Calculated properties

* Al3Sc(111) slab with one Ag atom substituted at the Al site 4.9 Å below its Al/Sc-terminated surface: rev-vdW-DF2 (remark: this method missed its lab check on pure metals) substitution energy (Ag taken from solid Ag, Al returned to solid Al) 0.28 eV
* melt-quenched amorphous InGaZnO4 (quench rate 3 K/ps), Ga atom (neighbours O at 1.79, 1.84, 1.87 and 1.89 Å; nearest metal Zn at 2.90 Å; 4.47 Å from the defect) at an O vacancy (charge +1; the missing O was bonded to 1 Ga and 2 Zn; nearest metals Ga at 1.8 Å, Zn at 2.1 Å, Zn at 2.1 Å, Zn at 3.2 Å and Zn at 3.5 Å): LAK on r2SCAN geometries (remark: not checked against measurements; a learned potential made the glass; the isotropic part lacks core polarization; this form is never the stable one in HSE06) isotropic ⁶⁹Ga hyperfine coupling 69.2 MHz, principal ⁶⁹Ga hyperfine value (smallest in size) 65.5 MHz, principal ⁶⁹Ga hyperfine value (middle in size) 65.7 MHz, principal ⁶⁹Ga hyperfine value (largest in size) 76.3 MHz
* Mo (Im-3m, #229), H interstitial at the 1/2⟨111⟩ 71° mixed dislocation, dislocation with b = 1/2⟨111⟩ lying along ⟨111⟩ in the (110) slip plane, defect–image distance 8.1 Å along the line: GGA-PBEsol (remark: the same calculation in r2SCAN missed its lab check in other metals) binding energy to the dislocation (positive if they attract) 0.72 eV
* CH2CHCHC on Si-terminated tetragonal WSi2(112): optB88-vdW//rev-vdW-DF2 (remark: the same calculation in rev-vdW-DF2 missed its lab check; the surface itself rearranges) formation energy (against CH4(g) and H2(g)) 3.40 eV
* baddeleyite-type HfO2, F interstitial defect adjacent to a H interstitial defect, charge -1, spin 1/2, about C1 symmetry, nucleus: F with 3 Hf at 2.10 to 2.49 Å and 2 O at 2.25 Å, part of the defect, 3.45 Å from the atom with the most spin: r2SCAN on HSE06 geometries (remark: this charge is never the stable one; in a test radical the isotropic part was over 25% off the all-electron value) isotropic ¹⁹F hyperfine coupling a 3.56 MHz, axial ¹⁹F hyperfine coupling b (A∥ = a + 2b) 2.63 MHz
* reaction AlH2(EtCp)* → AlH(EtCp)* + H* on Al-terminated RuAl(100): harmonic transition-state theory on rev-vdW-DF2 (remark: this method missed its lab check on barriers) log10 of the forward rate constant in s⁻¹ (200 °C) 3.4, log10 of the forward rate constant in s⁻¹ (300 °C) 5.2, log10 of the forward rate constant in s⁻¹ (400 °C) 6.4, log10 of the backward rate constant in s⁻¹ (300 °C, per site at unit coverages) 11.2, log10 of the reaction probability per collision from the gas (300 °C) 0.0
* 4H-SiC (P6_3mc, #186), N interstitial defect adjacent to an O interstitial defect, 4H polytype, charge +1, Cs symmetry, local vibrational mode: the highest of 5 found about its light atoms: r²SCAN share of the mode's kinetic energy (on the defect's N) 0.73, share of the mode's kinetic energy (on a C 1.44 Å from the defect's N) 0.17, share of the mode's kinetic energy (on a Si 1.63 Å from the defect's N) 0.06, share of the mode's kinetic energy (on the defect's O) 0.04, angle of the motion from the c axis (for the defect's N) 8 degrees
* α-cristobalite SiO2(101) with 4.9 single silanols per nm², band of the O-H stretch of OH bonded to Si (2 modes per cell) at the reacting site before the step O-H* + SiMe2(NMe2)2 → O-SiMe(NMe2)2* + CH4, 1.6 nm² cell: r2SCAN+rVV10 mean length of the stretching bonds 0.964 Å, Cartesian force constant between the bond's two atoms (along the bond) 48.9 eV/Å²
* B at the Σ9 (114)[1-10] symmetric tilt grain boundary in bcc W, one solute atom per 0.85 nm²: r²SCAN (remark: this method missed its lab check) segregation energy from an interstitial site in bulk W (negative if bound) (most stable site) -4.23 eV
* freestanding HfO2 membrane with (-111) faces and 6 cation layers, derived from the monoclinic P21/c polymorph, bare, doped with 1 La for Hf and 1 F for O per 44 Å² cell, dopants in the outermost cation layer: LDA on r2SCAN+rVV10 geometries (remark: the same calculation in r2SCAN+rVV10 missed its lab check) segregation energy from the film's middle (negative if favorable) -2.567 eV per La
* a-InGaO (In:Ga = 1:1), In atom (bonded to 6 O and 1 H; to 6 O without the defect; 2.30 Å from the defect) at interstitial H (charge -1; as H on metal; nearest metals Ga at 1.7 Å, Ga at 2.2 Å, In at 2.3 Å, In at 2.9 Å and Ga at 3.1 Å): r²SCAN (remark: not checked against measurements; a learned potential made the glass; usually not the lowest form at this charge; includes a lasting rearrangement of the glass; without the cell's charged background, about 0.2 eV higher per unit of positive charge; with the core hole its sign may differ) initial-state In 1s binding-energy shift (relative to its element's mean in the defect-free film) -0.21 eV, initial-state In 1s binding-energy shift (relative to the same atom without the defect) -0.12 eV
* a 3-layer stack of MoSe2 in AbA CaC AbA stacking, sites lettered from the bottom, anions in capitals, in an applied vertical field D/ε0, positive upward, atoms held fixed: HSE06 on r2SCAN+rVV10 geometries (remark: not checked against measurements) calculated band gap at -2 V/nm 1.433 eV, calculated band gap at 0 V/nm 1.627 eV, calculated band gap at 2 V/nm 1.433 eV
* amorphous In-Ga-Zn-O (In:Ga:Zn = 1:3:2), H atom (of a hydroxyl; nearest O at 0.969 and 2.81 Å; its O has Ga at 1.94 Å (which has 5 O), Zn at 2.00 Å (4 O)) at interstitial H (charge -1; as a hydroxyl; nearest metals Ga at 2.4 Å, Zn at 2.5 Å, In at 3.1 Å, Ga at 3.4 Å and Zn at 3.7 Å): r²SCAN (remark: such values missed their lab check, which had only other elements; a learned potential made the glass; it may ionize in a larger cell; metals trap two of the electrons, and in HSE06 such forms are almost never as stable as charge +1) quadrupole coupling C_Q of ²H 0.294 MHz, field-gradient asymmetry η 0.08
* bare h-La2O3(0001) slab, top La atom (originally bonded to 6 O) carrying 1 HCOO (the surface has 1 H on its O atoms), in-plane supercell area: 1.20 nm2: r2SCAN+rVV10 Bader charge of the La atom 2.11 e, total Bader charge of the ligands -0.83 e, outward displacement of the La atom 0.07 Å, length of the La atom's shortest bond to the surface 2.32 Å, number of the La atom's remaining bonds to the surface 6
* a-InZnO (In:Zn = 1:1), Zn atom (neighbours O at 1.96, 1.97 and 2.14 Å; H at 1.63 Å; nearest metal Zn at 2.90 Å; 1.63 Å from the defect) at interstitial H (charge -1; as H on metal; nearest metals Zn at 1.6 Å, Zn at 1.8 Å, In at 2.6 Å, In at 2.8 Å and Zn at 3.2 Å): LAK on r2SCAN geometries (remark: such values missed their lab check; a learned potential made the glass; usually not the lowest form at this charge; includes a lasting rearrangement of the glass) quadrupole coupling C_Q of ⁶⁷Zn 23.1 MHz, field-gradient asymmetry η 0.29
* monoclinic (P21/c) ZrO2 with Al on 12.5% of the cation sites, Ge on 6.25% of the cation sites and compensating vacancies on 3.12% of the O sites, stress-free, one quasi-random Zr26Al4Ge2O62 cell: LDA mean static permittivity (at fixed strain) 19.2, lowest principal static permittivity (at fixed strain) 16.6, middle principal static permittivity (at fixed strain) 20.0, highest principal static permittivity (at fixed strain) 20.9